Vac_Zr^0 in Al3Zr2Hf2 (Cmmm) (supercell size: 28 atoms, reference: pure elements) was studied in HSE (remark: doubtful: it includes the strain energy of another functional's geometry), where its ΔEf equals 4.3 eV.
Within vdW-DF-cx, Sr_i^0 in Ni2SrGe (P6_3/mmc) (supercell size: 32 atoms, reference: pure elements) (remark: doubtful: it includes the strain energy of another functional's geometry) is found to have a ΔEf of 2.6 eV.
H_i^0 in Al5GaAs6 (Pmm2) (supercell size: 24 atoms, reference: pure elements) was studied in PET-OMAD-S (machine-learned potential), where its ΔEf equals 1.2 eV.
Within SOGGA, Vac_Ni^0 (site 2 of 3) in Ni5Ba6O15 (R32) (supercell size: 26 atoms, reference: pure elements) (remark: doubtful: it includes the strain energy of another functional's geometry) is found to have a ΔEf of 3.0 eV.
Within rVV10, a neutral Si interstitial in ZnSiN2 (R3m) (28-atom cell, from the pure elements) (remark: doubtful: a label or description may not fit the structure that was computed) is found to have a ΔEf of 3.0 eV.
Al_Zn^0 (site 2 of 4) in AlZn8Mg3 (Cm) (supercell size: 36 atoms, reference: pure elements) was studied in HSE (remark: doubtful: it includes the strain energy of another functional's geometry), where its ΔEf equals 0.3 eV.
Vac_Ti^0 (site 3 of 5) in Ti5WC4Si2 (P3m1) (supercell size: 48 atoms, reference: pure elements) was studied in PET-OMat-S (machine-learned potential), where its ΔEf equals 5.4 eV.
Vac_O^0 (3-fold site) in ordered Zr0.75Ti0.25O2 (I-42m) (supercell size: 24 atoms, reference: pure elements) was studied in GGA-PBEsol, where its ΔEf equals 5.8 eV.
Vac_Se^0 (site 5 of 8) in SnCd3Pb4Se8 (Pm) (supercell size: 32 atoms, reference: pure elements) was studied in HSE, where its ΔEf equals 1.9 eV.
Within r²SCAN, a neutral Si vacancy (next to 8 Nb and 2 Si) in Nb4VSi3 (C2/c) (32-atom cell, from the pure elements) is found to have a ΔEf of 3.1 eV.
Within PET-OMAD-S (machine-learned potential), Vac_Rh^0 (10-fold site) in In7Rh5 (I4mm) (Rh-rich environment, 36 atoms per supercell) is found to have a ΔEf of 1.1 eV.
Bi_i^0 in Cs4Ag2PBi (Amm2) (supercell size: 32 atoms, reference: pure elements) was studied in r²SCAN (remark: doubtful), where its ΔEf equals 1.1 eV.
Within TM, Vac_K^0 in AuMgKSe2 (P2/c) (supercell size: 30 atoms, reference: pure elements) (remark: doubtful: it includes the strain energy of another functional's geometry) is found to have a ΔEf of 3.3 eV.
Mg_Ca^0 in CuMgCa (Pbcm) (supercell size: 24 atoms, reference: pure elements) was studied in HSE (remark: doubtful: it includes the strain energy of another functional's geometry), where its ΔEf equals 0.3 eV.
Vac_Si^0 (site 5 of 5) in ordered Si0.5Ge0.5 (Imm2) (Ge-rich environment, 32 atoms per supercell) was studied in LDA, where its ΔEf equals 2.9 eV.
Vac_Se^0 (next to 4 Sc) in Sc4YMgSe8 (R3m) (supercell size: 28 atoms, reference: pure elements) was studied in GGA-PBEsol, where its ΔEf equals 4.3 eV.
Within LDA, Vac_P^0 (site 1 of 6) in AlGa2In3P6 (Pm) (supercell size: 24 atoms, reference: pure elements) (remark: doubtful: it includes the strain energy of another functional's geometry) is found to have a ΔEf of 2.8 eV.
W_Se^0 (site 5 of 6) in W3TaS2Se6 (Pm) (supercell size: 24 atoms, reference: pure elements) was studied in PET-OMat-S (machine-learned potential) (remark: doubtful: it includes the strain energy of another functional's geometry), where its ΔEf equals 4.9 eV.
Within r²SCAN, Vac_W^0 in WRb2ClBr5 (I4mm) (supercell size: 36 atoms, reference: pure elements) (remark: doubtful: a missing or small moment may come from starting with too little spin, or none) is found to have a ΔEf of 2.0 eV.
A neutral Si vacancy in BaMgSi (Pnma) (24-atom cell, from the pure elements) was studied in GGA-PBEsol, where its ΔEf equals 1.9 eV.
Within r²SCAN-L, Vac_Al^0 in ordered Ga0.5Al0.5P0.75As0.25 (C2) (supercell size: 32 atoms, reference: pure elements) (remark: doubtful: it includes the strain energy of another functional's geometry) is found to have a ΔEf of 4.7 eV.
Within LDA, a neutral Bi-on-Te antisite (next to 2 Bi and 1 Sb) in a sheet of Bi2Sb2S3Te3 (20-atom cell, from the pure elements) (remark: doubtful: it includes the strain energy of another functional's geometry) is found to have a ΔEf of 1.1 eV.
Vac_Ga^0 in GaIn2Se3 (C2/m) (supercell size: 36 atoms, reference: pure elements) was studied in r²SCAN+D3(BJ)-ATM (remark: doubtful: it includes the strain energy of another functional's geometry), where its ΔEf equals 3.4 eV.
Within PET-OMat-S (machine-learned potential), Ge_i^0 in ordered Sn0.5Ge0.5O (P4/nmm) (supercell size: 32 atoms, reference: pure elements) (remark: doubtful: it includes the strain energy of another functional's geometry) is found to have a ΔEf of 3.9 eV.
Within GGA-PBEsol, a neutral Na vacancy in Na2Ga2SSe3 (C2) (48-atom cell, from the pure elements) is found to have a ΔEf of 3.0 eV.
Within GGA-PBEsol, Vac_Sb^0 in Ag3SbSe3 (R-3) (supercell size: 28 atoms, reference: pure elements) is found to have a ΔEf of 1.5 eV.
Vac_Ge^0 in SnSr2Ge2 (P4/mbm) (supercell size: 30 atoms, reference: pure elements) was studied in PET-MAD-S 1.6 (machine-learned potential), where its ΔEf equals 0.5 eV.
Within BEEF-vdW, B_As^0 (site 2 of 6) in GaBAs2 (P3m1) (supercell size: 48 atoms, reference: pure elements) is found to have a ΔEf of 2.4 eV.
Within r²SCAN, Vac_Nb^0 (site 2 of 3) in Nb10Si7 (P-31m) (Nb-rich environment, 34 atoms per supercell) is found to have a ΔEf of 2.4 eV.
A neutral Ge vacancy (site 1 of 3) in Ge3Sb2SeTe5 (Cm) (33-atom cell, from the pure elements) was studied in vdW-DF-cx (remark: doubtful: it includes the strain energy of another functional's geometry), where its ΔEf equals 0.5 eV.
A neutral Ti-on-Hf antisite in HfTi5N6 (P4/mmm) (48-atom cell, from the pure elements) was studied in optB88-vdW (remark: doubtful: it includes the strain energy of another functional's geometry), where its ΔEf equals -0.4 eV.
Y_Sc^0 in ScYO2 (R-3m) (supercell size: 28 atoms, reference: pure elements) was studied in MS-B86bl (remark: doubtful: it includes the strain energy of another functional's geometry), where its ΔEf equals 0.2 eV.